Computed values

[r2SCAN+rVV10] silanol-terminated SiO2 (α-cristobalite, (101) face) with 4.9 single ≡Si–OH sites per nm², O atom (in C2H8AlHfO3; bonded to H and Hf; accepting an H bond from O) of the adsorbed product of the step Hf-O-H* + AlMe3 → Hf-O-AlMe2* + CH4 (earlier: HfCl4 binds at O-H and loses Cl as HCl, then H2O replaces the grafted group's Cl with OH, releasing HCl (three times)), surface coverage 0.61 nm⁻² (remark: the product may have lower forms): d_O-H = 0.96 Å, d_O-Hf = 1.97 Å, H···acceptor distance of the hydrogen bond accepted from O = 1.93 Å, height above the topmost non-hydrogen atom of the adsorbate-free surface = 1.6 Å